Simulation summary

We ran r2SCAN+rVV10 on Pu2TlRbCl8 (P2/m) and found that its size of the spin moment per plutonium atom with spin-orbit interaction included is 4.50 μB.

We ran r2SCAN+rVV10 on Pd3Rb2Se4 (Fddd) and found that its average QTAIM charge of Rb is 0.81 e, its average QTAIM charge of Pd is 0.09 e and its average QTAIM charge of Se is -0.47 e.

We ran r2SCAN meta-GGA on MnNdSi (P4/nmm) and found that its average atomic basin volume of neodymium from Bader analysis is 23.0 Å³, its average atomic basin volume of manganese from Bader analysis is 14.1 Å³ and its average atomic basin volume of silicon from Bader analysis is 25.8 Å³.

When K4U5O21Te2 (P-1) is calculated with r2SCAN meta-GGA, the ΔE_hull is 0.0 meV/atom, the cohesive energy is 5.71 eV per atom, the D_calc is 5.87 g/cc and the energy of formation including the spin-orbit interaction is -2.764 eV per atom.

We ran r2SCAN meta-GGA on Ag5NaF8 (C2) and found that its mh at 9° to [001] is 3.5 mₑ, its effective mass of holes in the b direction is 4.8 mₑ and its hole effective mass at 9 degrees from the direction perpendicular to the bc plane is 10 mₑ.

We ran r2SCAN meta-GGA on SnAlHf4 (I422) and found that its computed Eg is 0.00 eV.

When In2ZnSr3 (Cmmm) is calculated with r2SCAN meta-GGA, the Drude plasma energy ħΩ_p is 4.78 eV, the root-mean-square Fermi velocity is 6.94 ×10⁵ m/s, the ρλ is 16.0 ×10⁻¹⁶ Ω m², the minimum plasma frequency is 4.56 eV, the maximum plasma frequency is 5.06 eV and the ρλ product along the best axis is 14.2 ×10⁻¹⁶ Ω m².

We ran r2SCAN meta-GGA on InLa5S8 (I-4) and found that its computed Eg is 1.05 eV.

We ran r2SCAN+rVV10 on (UO2)2(C2O4)(OH)2·2H2O (P-1) and found that its C45 is -4.6 GPa, its C46 is 3.4 GPa and its C56 is 5.8 GPa.

We ran r2SCAN meta-GGA on Cu2Sc2P3 (C2/m) and found that its bulk modulus K is 110 GPa.

We ran r2SCAN meta-GGA on Ni8LaCa3 (R3m) and found that its ΔEf is -0.16 eV per atom.

We ran r2SCAN+rVV10 on KTlCaCl4 (I4mm) and found that its V/N is 31.2 Å³ per atom.

We ran r2SCAN+U on CaMn2P4O14 (P1) and found that its C11 is 238 GPa, its C12 is 50.2 GPa, its C13 is 34.5 GPa, its C22 is 185 GPa, its C23 is 30.0 GPa and its C33 is 66.7 GPa.

We ran r2SCAN meta-GGA on Mg5Ag2Ga2 (C2/m) and found that its bulk modulus K is 55 GPa.

When Ga3Au4Sr2Si (P-4m2) is calculated with r2SCAN meta-GGA, the Si 3p orbital occupancy per atom is 3.1 and the centroid of the occupied Si 3p PDOS (EF = 0) is -3.37 eV.

When Sm2Cu(SO4)2(TeO3)2 (P-1) is calculated with r2SCAN+U, the net magnetic moment excluding 4f moments is 0.00 μB per formula unit.